First-principles data

[DFT (r2SCAN)] strontium tin antimonide (Sr2SnSb2) [Cmc21, #36] (remark: without LO-TO splitting): highest-frequency Γ mode without LO–TO splitting = 160 cm⁻¹
[rev-vdW-DF2] ZrSSe [P63mc, #186], on the lattice of SnSSe: direction-averaged hole mass m_h (harmonic mean) = 0.683 m0, VRH shear modulus G = 21.21 GPa, VRH Young's modulus = 52.65 GPa, second-order elastic constant C11 = 109.4 GPa, second-order elastic constant C12 = 21.28 GPa
[DFT (r2SCAN)] Pt-Ag compound Pt7Ag [Fm-3m, #225]: volume per atom = 15.4 Å^3/atom
[DFT (PBEsol)] LiRuNiGa [F-43m]: formation enthalpy = -0.12 eV/atom
[SevenNet-0 (machine-learned potential)] strontium silver sulfide (SrAg2S2) [I41/amd, #141], -0.75% uniaxial strain along [100]: volume per atom = 24.5 Å^3/atom
[hybrid DFT (HSE06)] strontium lanthanum zirconium oxide (SrLa2ZrO6) [R-3, #148] (remark: doubtful: it includes the strain energy of another functional's geometry): formation enthalpy = -3.45 eV/atom
[DFT-LDA] HgSnSTe [P4/mmm, #123], at 2 GPa: electronic density of states near the Fermi level (within about 0.2 eV) = 0.249 states/eV per atom, mean Fermi velocity ⟨v_F⟩ = 7.892 10⁵ m/s
[DFT (r2SCAN)] BaNiCl6 [R-3m]: volume per atom = 24.4 Å^3/atom
[DFT-LDA] Mn-Al-Ga compound MnAl2Ga [P63/mmc, #194], spins up-down-up-down: electronic density of states near the Fermi level (within about 0.4 eV) = 0.852 states/eV per atom, max. atomic spin moment m_s = 0.785 Bohr magnetons
[hybrid DFT (HSE06)] Li2Tl2SiS6 [Cc, #9]: volume per atom = 23.0 Å^3/atom
[PET-OMAD-S (machine-learned potential)] niobium gallium carbide (Nb3GaC2) [P63/mmc, #194]: second-order elastic constant C44 = 135.2 GPa, Hill-averaged Poisson ratio = 0.263, longitudinal wave speed c_L in a polycrystal = 6.487 km s⁻¹, transverse acoustic velocity v_T in polycrystalline form = 3.678 km s⁻¹, Debye temperature derived from elastic moduli = 515.8 K
[PBE0] MgZn3TeSe3 [Cm, #8]: calculated VBM–CBM gap = 2.70 eV